{"formula": "free-standing Hf0.5Zr0.5O2 slab (parent phase: tetragonal P42/nmc, orientation: (101), cation layers: 6)", "case": "indexed on a 3.6 × 3.6 × 5.2 Å cell, Hf and Zr in alternate planes, 1×2 cell, bare, doped with 1 Si for Hf per 90 Å² cell, dopants in the second cation layer at the face with the lower vacuum level before doping", "xc": "one-shot HSE06 on r2SCAN+rVV10 orbitals and geometries", "remark": "not checked against measurements", "solution energy (taking up α-cristobalite and giving off monoclinic HfO2) [eV per Si]": 0.776}
{"formula": "B1 magnesium monoxide", "case": "Al substituting for Mg adjacent to an interstitial H atom, charge +1, spin 1/2, about Cs symmetry, nucleus: O with 1 H at 1.97 Å and 6 Mg at 2.06 to 2.18 Å, 1.97 Å from the atom with the most spin", "xc": "r2SCAN on HSE06 geometries", "remark": "this charge is never the stable one", "quadrupole coupling eQVzz/h of ¹⁷O [MHz]": -0.37, "net spin on the atom (in its Voronoi cell) [electrons]": 0.099}